First-principles data

[r2SCAN] In5IrLa (space group P4/mmm, No. 123): resistivity from phonons at 300 K (in the basal plane) = 13.51 μΩ cm, resistivity from phonons at 300 K (along c) = 20.54 μΩ cm, electron-phonon coupling constant λ = 0.289, electrons' mean free path at 300 K = 12.30 nm
[PBEsol] AlHf2O (space group P63/mmc, No. 194), with the lattice vectors of Ti2AlO: resistivity from phonons at 300 K (in the basal plane) = 35.64 μΩ cm, resistivity from phonons at 300 K (along c) = 53.73 μΩ cm, electron-phonon coupling constant λ = 0.450, electrons' mean free path at 300 K = 4.401 nm
[r2SCAN] Ta4C2PS (space group P-6m2, No. 187), with the lattice vectors of V4C2PS: resistivity from phonons at 300 K (in the basal plane) = 17.30 μΩ cm, resistivity from phonons at 300 K (along c) = 20.08 μΩ cm, electron-phonon coupling constant λ = 0.767, electrons' mean free path at 300 K = 5.992 nm
[r2SCAN] Ir6WZr (space group P4/mmm, No. 123): resistivity from phonons at 300 K (in the basal plane) = 9.260 μΩ cm, resistivity from phonons at 300 K (along c) = 9.102 μΩ cm, electron-phonon coupling constant λ = 0.238, electrons' mean free path at 300 K = 17.48 nm
[r2SCAN] SnIn2Au2Sb (space group R3m, No. 160): resistivity from phonons at 300 K (in the basal plane) = 19.51 μΩ cm, resistivity from phonons at 300 K (along c) = 22.46 μΩ cm, electron-phonon coupling constant λ = 0.567, electrons' mean free path at 300 K = 7.849 nm
[r2SCAN] PtLaZn (space group P4/nmm, No. 129): resistivity from phonons at 300 K (in the basal plane) = 25.85 μΩ cm, resistivity from phonons at 300 K (along c) = 97.22 μΩ cm, electron-phonon coupling constant λ = 0.592, electrons' mean free path at 300 K = 4.441 nm
[r2SCAN] In3Rh2Sc3 (space group P-62m, No. 189): resistivity from phonons at 300 K (in the basal plane) = 33.27 μΩ cm, resistivity from phonons at 300 K (along c) = 18.36 μΩ cm, electron-phonon coupling constant λ = 0.451, electrons' mean free path at 300 K = 5.352 nm
[r2SCAN] ZnPd2Zr (space group I4/mmm, No. 139): resistivity from phonons at 300 K (in the basal plane) = 32.33 μΩ cm, resistivity from phonons at 300 K (along c) = 43.60 μΩ cm, electron-phonon coupling constant λ = 0.339, electrons' mean free path at 300 K = 22.40 nm
[r2SCAN] TiHfCSb (space group P-6m2, No. 187): resistivity from phonons at 300 K (in the basal plane) = 24.73 μΩ cm, resistivity from phonons at 300 K (along c) = 47.72 μΩ cm, electron-phonon coupling constant λ = 0.608, electrons' mean free path at 300 K = 4.471 nm
[r2SCAN] WSc2B6 (space group P6/mmm, No. 191): resistivity from phonons at 300 K (in the basal plane) = 11.93 μΩ cm, resistivity from phonons at 300 K (along c) = 15.17 μΩ cm, electron-phonon coupling constant λ = 0.247, electrons' mean free path at 300 K = 25.02 nm
[r2SCAN] W2IrPt (space group I4/mmm): resistivity from phonons at 300 K (in the basal plane) = 13.74 μΩ cm, resistivity from phonons at 300 K (along c) = 26.41 μΩ cm, electron-phonon coupling constant λ = 0.814, electrons' mean free path at 300 K = 7.744 nm
[PBEsol] AlB2-type YB2: resistivity from phonons at 300 K (in the basal plane) = 11.96 μΩ cm, resistivity from phonons at 300 K (along c) = 14.41 μΩ cm, electron-phonon coupling constant λ = 0.375, electrons' mean free path at 300 K = 10.19 nm [measured: resistivity = 39 μΩ cm (AlB2 type, single crystal, in the basal plane), resistivity = 39 μΩ cm (298 K)]
[r2SCAN] CuPt6Sc (space group P4/mmm, No. 123): resistivity from phonons at 300 K (in the basal plane) = 15.71 μΩ cm, resistivity from phonons at 300 K (along c) = 18.99 μΩ cm, electron-phonon coupling constant λ = 0.436, electrons' mean free path at 300 K = 5.503 nm
[PBEsol] Ba4GeP (space group P4/mmm) (remark: doubtful): resistivity from phonons at 300 K (in the basal plane) = 93.04 μΩ cm, resistivity from phonons at 300 K (along c) = 107.9 μΩ cm, electron-phonon coupling constant λ = 0.324, electrons' mean free path at 300 K = 3.698 nm
[r2SCAN] ScLaSe2 (space group R-3m, No. 166): resistivity from phonons at 300 K (in the basal plane) = 32.97 μΩ cm, resistivity from phonons at 300 K (along c) = 29.11 μΩ cm, electron-phonon coupling constant λ = 0.507, electrons' mean free path at 300 K = 4.510 nm
[r2SCAN] CuRhZrSi2 (space group I-4m2, No. 119): resistivity from phonons at 300 K (in the basal plane) = 31.66 μΩ cm, resistivity from phonons at 300 K (along c) = 23.95 μΩ cm, electron-phonon coupling constant λ = 0.379, electrons' mean free path at 300 K = 5.913 nm
[PBEsol] Ir2PdSi2 (space group P4/mbm), on the lattice of Co2PdSi2: resistivity from phonons at 300 K (in the basal plane) = 11.49 μΩ cm, resistivity from phonons at 300 K (along c) = 7.800 μΩ cm, electron-phonon coupling constant λ = 0.257, electrons' mean free path at 300 K = 13.50 nm
[r2SCAN] Al4Ta2Sc (space group I4/mmm, No. 139): resistivity from phonons at 300 K (in the basal plane) = 21.01 μΩ cm, resistivity from phonons at 300 K (along c) = 18.01 μΩ cm, electron-phonon coupling constant λ = 0.267, electrons' mean free path at 300 K = 9.768 nm
[r2SCAN] Y3RuAu2 (space group P4/mmm): resistivity from phonons at 300 K (in the basal plane) = 19.00 μΩ cm, resistivity from phonons at 300 K (along c) = 15.64 μΩ cm, electron-phonon coupling constant λ = 0.354, electrons' mean free path at 300 K = 7.625 nm
[r2SCAN] Al4Cu2Ni (space group I4/mmm, No. 139): resistivity from phonons at 300 K (in the basal plane) = 6.314 μΩ cm, resistivity from phonons at 300 K (along c) = 5.835 μΩ cm, electron-phonon coupling constant λ = 0.239, electrons' mean free path at 300 K = 21.27 nm
[r2SCAN] Sc3O (space group P63/mcm, No. 193): resistivity from phonons at 300 K (in the basal plane) = 62.52 μΩ cm, resistivity from phonons at 300 K (along c) = 29.10 μΩ cm, electron-phonon coupling constant λ = 0.299, electrons' mean free path at 300 K = 3.904 nm
[r2SCAN] Sn2Ir2Zn (space group P-3m1, No. 164), with the lattice vectors of MgIr2Sn2: resistivity from phonons at 300 K (in the basal plane) = 22.07 μΩ cm, resistivity from phonons at 300 K (along c) = 43.25 μΩ cm, electron-phonon coupling constant λ = 0.682, electrons' mean free path at 300 K = 5.595 nm
[r2SCAN] Au2Hf (space group I4/mmm, No. 139) (remark: doubtful): resistivity from phonons at 300 K (in the basal plane) = 50.32 μΩ cm, resistivity from phonons at 300 K (along c) = 58.79 μΩ cm, electron-phonon coupling constant λ = 0.586, electrons' mean free path at 300 K = 5.647 nm
[PBEsol] Ba2SrCa (space group P4mm) (remark: doubtful): resistivity from phonons at 300 K (in the basal plane) = 90.41 μΩ cm, resistivity from phonons at 300 K (along c) = 95.28 μΩ cm, electron-phonon coupling constant λ = 0.248, electrons' mean free path at 300 K = 4.662 nm